Simulation summary

1. TiN(001) on CaF2(110) (fluorite structure): r²SCAN+rVV10 (remark: this method failed a lab check: a work of adhesion's change between two substrates) work of separation 0.84 J/m², work of adhesion (at most twice the metal's surface energy) 0.84 J/m², contact angle 122 degrees
2. monoclinic HfO2 (10-1) on a cubic YN (100) substrate: r²SCAN+rVV10 work of separation 1.97 J/m², shortest distance across 2.12 Å, interface dipole 1.12 eV
3. amorphous Al0.8Hf0.2O1.16N0.29/GaN stack: r²SCAN with hybrid band edges (remark: a learned potential made the glass) hole barrier 0.646 eV
4. rhombohedral KHoS2 (0001) on an orthorhombic BaZnOS (011) substrate: r²SCAN+rVV10 work of separation 0.80 J/m², shortest distance across 2.60 Å, interface dipole -2.10 eV
5. I4/m Nb5Se4(110) on P-4m2 Si3Ge(210) [diamond structure (310)]: r²SCAN+rVV10 with HSE06 band edges (remark: this method failed a lab check: a barrier's change between two metals on one substrate) electron barrier 0.60 eV, hole barrier 0.23 eV
6. BAs (110) with a Ni3Ge overlayer: r²SCAN with HSE06 band edges (remark: this method failed its lab check) electron barrier 1.45 eV, hole barrier 0.31 eV
7. P63/mmc BN(0001) on Pnnm RuP2(010): r²SCAN+rVV10 with HSE06 band edges valence offset (film less substrate) -0.91 eV, conduction offset (film less substrate) 3.56 eV
8. P-4m2 AlGaAs2(100) [zincblende (110)] on C2 BaTi2O5(10-1): r²SCAN+rVV10 work of separation 1.30 J/m², shortest distance across 1.81 Å, interface dipole 0.94 eV
9. P63/mmc Mg(10-10) on Pnma TcP3(100): r²SCAN+rVV10 (remark: this method failed a lab check: work of separation) work of separation 2.12 J/m²
10. Zn (0001) on orthorhombic perovskite-type YAlO3 (100): r²SCAN+rVV10 with HSE06 band edges electron barrier 3.11 eV
11. cubic GeTe (100)/tetragonal AgLaOS (001) stack: r²SCAN+rVV10 with HSE06 band edges valence offset (film less substrate) 0.62 eV, conduction offset (film less substrate) -1.50 eV
12. amorphous Hf2La2O7/4H-SiC stack: r²SCAN with hybrid band edges (remark: a learned potential made the glass; this method failed a lab check: barrier for electrons) electron barrier 0.593 eV
13. tetragonal Zr3GeO8 (001)/cubic ScN (100) stack: r²SCAN+rVV10 with HSE06 band edges valence offset (film less substrate) -2.91 eV, conduction offset (film less substrate) 1.88 eV
14. Ge (110) with a TaAl3 overlayer: r²SCAN with HSE06 band edges (remark: this method failed its lab check) electron barrier 0.47 eV, hole barrier 0.18 eV
15. PtGa2 on ZnO(000-1): r²SCAN with HSE06 band edges (remark: this method failed its lab check) electron barrier 0.57 eV, hole barrier 1.93 eV
16. GaSb (100) with an Ir2Si overlayer: r²SCAN with HSE06 band edges (remark: this method failed its lab check) electron barrier 0.32 eV, hole barrier 0.22 eV